Calculated properties

According to LDA on r²SCAN+rVV10 geometries, an isolated slab with 6 metal-atom layers built from bulk ferroelectric Pca21 ZrO2 in the (100) orientation (polarization along c, chlorine substituted for oxygen 2:1 on both surfaces, 1 O replaced per surface per 26 Å² cell) (remark: not checked against measurements; the bare film is only metastable) has a total-energy change per oxygen atom of the bare film replaced by 2 Cl, with uptake of HCl and release of H2O (exothermic if negative) of -1.377 eV.